Simulation summary

Y at the Σ19 symmetric tilt grain boundary of bcc Mo with boundary plane (116) and tilt axis [1-10], area per solute atom of 0.61 nm²
functional: RPBE
remark: the same calculation in r2SCAN missed its lab check
segregation energy from a substitutional site in bulk Mo (negative if bound) (most stable site): -2.60 eV